Calculated properties

scission of surface-bound CHCCHCHCO into surface-bound CHCHCCH and CO on Pt(111) was studied in optB88-vdW//rev-vdW-DF2 (remark: the same calculation in rev-vdW-DF2 missed its lab check), where its activation energy from the adsorbed reactant equals 0.64 eV.
Within PW6B95-D3(BJ)//ωB97X-D3(BJ), gas-phase ligand exchange between SiHCl(CH3)2 and SiH4 to form SiH2ClCH3 and SiH3CH3 (remark: not checked against measurements) is found to have an enthalpy of the singlet transition state relative to the separated reactants at 298 K of 259.1 kJ mol⁻¹.